When one Pb atom on suspended single-layer 1H-WS2 with a vacancy cluster of one W plus three nearest-neighbour S atoms, cut from the top face is calculated with r2SCAN+rVV10 (remark: not checked against measurements; leaving the opening costs more), the Ea for penetration of the sheet from above, from the landing site is 1.71 eV and the energy barrier for penetration through the sheet from below, measured from the landing site is 1.89 eV.
When one Sn atom on free-standing monolayer 1H-WSe2 with one W vacancy is calculated with r2SCAN+rVV10 (remark: not checked against measurements; a trap on the path costs more to leave; from below, a trap on the path costs more to leave; assumes that the spin changes freely; leaving the opening costs more), the Ea for penetration of the sheet from above, from the landing site is 0.84 eV and the energy barrier for penetration through the sheet from below, measured from the landing site is 0.83 eV.
When Zn adatom on free-standing single-layer 1H-MoS2 with a 21.8° tilt boundary of 5- and 7-fold rings containing Mo-Mo bonds is calculated with HSE06+rVV10 on r2SCAN+rVV10 geometries (remark: not checked against measurements; leaving the opening costs more), the trans-sheet penetration energy barrier measured from the as-landed position is 0.91 eV.
When one Zn atom on free-standing monolayer 1H-WS2 with two neighbouring empty S columns is calculated with r2SCAN+rVV10 (remark: not checked against measurements), the trans-sheet penetration energy barrier measured from the as-landed position is 1.86 eV.
We ran rev-vdW-DF2 on one K atom on free-standing monolayer 1H-NbS2 with one S vacancy in the upper face (remark: not checked against measurements) and found that its Ea for penetration of the sheet from above, from the landing site is 5.97 eV and its energy barrier for penetration through the sheet from below, measured from the landing site is 6.01 eV.
When Ir adatom (single atom) on defect-free freestanding graphene is calculated with rev-vdW-DF2 on r2SCAN+rVV10 geometries (remark: not checked against measurements), the trans-sheet penetration energy barrier measured from the as-landed position is 6.61 eV.
We ran rev-vdW-DF2 on r2SCAN+rVV10 geometries on one Na atom on free-standing monolayer 1H-WS2 with two neighbouring S vacancies in the upper face (remark: not checked against measurements) and found that its Ea for penetration of the sheet from above, from the landing site is 7.46 eV and its energy barrier for penetration through the sheet from below, measured from the landing site is 7.19 eV.
We ran HSE06+rVV10 on r2SCAN+rVV10 geometries on a single Li atom on freestanding monolayer h-BN with a single B vacancy whose 3 rim atoms are exchanged for O (remark: not checked against measurements) and found that its trans-sheet penetration energy barrier measured from the as-landed position is 0.83 eV.
We ran rev-vdW-DF2 on r2SCAN+rVV10 geometries on isolated Pb atom on a suspended pristine 1T-SnS2 monolayer (remark: not checked against measurements; may not be converged; the highest hop lies on one face, not in the crossing) and found that its trans-sheet penetration energy barrier measured from the as-landed position is 1.84 eV.
When one Rh atom on free-standing monolayer 1H-MoS2 with O substituting both S atoms of one column is calculated with RPBE on r2SCAN+rVV10 geometries (remark: not checked against measurements), the trans-sheet penetration energy barrier measured from the as-landed position is 3.46 eV.
We ran r2SCAN+rVV10 on one Li atom on suspended single-layer 1H-WSe2 with a vacancy cluster of one W plus its six nearest-neighbour Se atoms (remark: not checked against measurements; the empty opening is metastable; leaving the opening costs more) and found that its trans-sheet penetration energy barrier measured from the as-landed position is 0.12 eV.
When Nb/1H-MoSe2 free-standing monolayer with one Se2 double vacancy, both Se atoms of a column removed (one Nb atom) is calculated with RPBE on r2SCAN+rVV10 geometries (remark: not checked against measurements; leaving the opening costs more), the trans-sheet penetration energy barrier measured from the as-landed position is 2.33 eV.
When lone Rh atom on a substrate-free pristine GaSe single layer is calculated with r2SCAN+rVV10 (remark: not checked against measurements; a trap on the path costs more to leave), the trans-sheet penetration energy barrier measured from the as-landed position is 0.04 eV.
When single Sc atom on freestanding 1T-ZrS2 monolayer with one S vacancy in the top S layer is calculated with HSE06+rVV10 on r2SCAN+rVV10 geometries (remark: not checked against measurements; may not be converged; a trap on the path costs more to leave), the Ea for penetration of the sheet from above, from the landing site is 1.34 eV and the energy barrier for penetration through the sheet from below, measured from the landing site is 1.29 eV.
When one bismuth atom on an unsupported 1H-WS2 monolayer with two neighbouring columns of sulfur removed is calculated with HSE06+rVV10 on r2SCAN+rVV10 geometries (remark: not checked against measurements), the trans-sheet penetration energy barrier measured from the as-landed position is 4.20 eV.
We ran RPBE on r2SCAN+rVV10 geometries on one Rh atom on a substrate-free 1H-WS2 single layer with an isolated S vacancy in the upper atomic plane of S (remark: not checked against measurements) and found that its Ea for penetration of the sheet from above, from the landing site is 5.74 eV and its energy barrier for penetration through the sheet from below, measured from the landing site is 3.95 eV.
When one Fe atom on free-standing monolayer 1T-PtSe2 with two Se vacancies, one in each face and as close as they can be is calculated with HSE06+rVV10 on r2SCAN+rVV10 geometries (remark: not checked against measurements; leaving the opening costs more), the trans-sheet penetration energy barrier measured from the as-landed position is 0.99 eV.
When one Ag atom on suspended single-layer 1H-MoS2 with a vacancy cluster of one Mo plus its six nearest-neighbour S atoms is calculated with r2SCAN+rVV10 (remark: not checked against measurements; the empty opening is metastable; the atom falls into the opening, which then holds it; leaving the opening costs more), the trans-sheet penetration energy barrier measured from the as-landed position is 0.00 eV.
When one Mn atom on a substrate-free 1H-MoSe2 single layer with an isolated Se vacancy in the upper atomic plane of Se is calculated with RPBE on r2SCAN+rVV10 geometries (remark: not checked against measurements; assumes that the spin changes freely), the Ea for penetration of the sheet from above, from the landing site is 2.84 eV and the energy barrier for penetration through the sheet from below, measured from the landing site is 0.66 eV.
We ran HSE06+rVV10 on r2SCAN+rVV10 geometries on one tungsten atom on free-standing graphene with a six-atom hole (one ring) whose 6 rim atoms are replaced by oxygen (remark: not checked against measurements; assumes that the spin changes freely) and found that its trans-sheet penetration energy barrier measured from the as-landed position is 1.15 eV.
We ran rev-vdW-DF2 on r2SCAN+rVV10 geometries on single Sn atom on free-standing monolayer 1H-MoSe2 with a single Mo vacancy (remark: not checked against measurements; a trap on the path costs more to leave; leaving the opening costs more) and found that its trans-sheet penetration energy barrier measured from the as-landed position is 0.50 eV.
We ran r2SCAN+rVV10 on one platinum atom on a suspended hexagonal BN single layer with a four-atom nanopore centred on a missing B site, its three neighbours also missing (remark: not checked against measurements; the atom falls into the opening, which then holds it; leaving the opening costs more) and found that its trans-sheet penetration energy barrier measured from the as-landed position is 0.00 eV.
When one Ga adatom on free-standing 1L 1H-MoS2 with one substitutional Nb (Nb_Mo) is calculated with HSE06+rVV10 on r2SCAN+rVV10 geometries (remark: not checked against measurements), the trans-sheet penetration energy barrier measured from the as-landed position is 5.93 eV.
When a single Ca atom on freestanding monolayer h-BN with a single B vacancy whose 3 rim atoms are exchanged for O is calculated with RPBE on r2SCAN+rVV10 geometries (remark: not checked against measurements), the trans-sheet penetration energy barrier measured from the as-landed position is 2.45 eV.